1. monoclinic Ga2O3, Ca_Ga-Li_Ga associate, charge 0, spin 1/2, on the Ga site with 4 O at a mean 1.84 Å and the Ga site with 6 O at a mean 2.00 Å, about C1 symmetry, nucleus: Ca with 6 O at 2.15 to 2.44 Å, part of the defect, 2.43 Å from the atom with the most spin: DD-PBE0 on HSE06 geometries (remark: the isotropic part lacks core polarization) isotropic hyperfine coupling constant a_iso of ⁴³Ca 0.97 MHz, anisotropic ⁴³Ca hyperfine constant b (A∥ = a + 2b) -0.23 MHz
2. GaN, Ca_Ga-Li_i associate, charge +1, spin 1/2, about Cs symmetry, nucleus: Ca with 5 N at 2.17 to 2.88 Å and 1 Li at 2.47 Å, part of the defect, 2.17 Å from the atom with the most spin: HSE06 (remark: the isotropic part lacks core polarization) isotropic hyperfine coupling constant a_iso of ⁴³Ca -20.1 MHz, anisotropic ⁴³Ca hyperfine constant b (A∥ = a + 2b) -8.80 MHz
3. AlN, Ca_Al-H_i associate, charge -1, spin 1/2, about Cs symmetry, nucleus: Ca with 4 N at 2.19 to 2.24 Å and 1 H at 2.27 Å, part of the defect, 2.27 Å from the atom with the most spin: PBEsol on HSE06 geometries (remark: this charge is never the stable one; the isotropic part lacks core polarization) isotropic hyperfine coupling constant a_iso of ⁴³Ca 0.27 MHz, anisotropic ⁴³Ca hyperfine constant b (A∥ = a + 2b) 0.06 MHz
4. monoclinic HfO2, Ca_Hf-Nb_Hf associate, charge -2, spin 1/2, about C1 symmetry, nucleus: Ca with 7 O at 2.21 to 2.41 Å, part of the defect, 3.26 Å from the atom with the most spin: r²SCAN on HSE06 geometries (remark: the isotropic part lacks core polarization) isotropic hyperfine coupling constant a_iso of ⁴³Ca -0.28 MHz, anisotropic ⁴³Ca hyperfine constant b (A∥ = a + 2b) -0.13 MHz